Simulation summary

- CaCoPdGe2 (I-4m2), neutral Co vacancy, 25-atom cell: PBEsol+DMFT largest lasting moment of a d shell in the paramagnet 0.336 μB, largest instantaneous moment of a d shell 1.451 μB
- rhombohedral TaVMoC2 (R3m, rhombohedral), (11-20) surface plane, t_film = 7.6 Å: N12 work function 3.6 eV
- Y2Se3 (C2/c): DFT-PBEsol formation energy -1.9 eV/atom
- NiZrP2 (P4/nmm), (100) surface, 5.4 Å film: AM05 (remark: doubtful: it includes the strain energy of another functional's geometry) surface energy 1.9 J/m2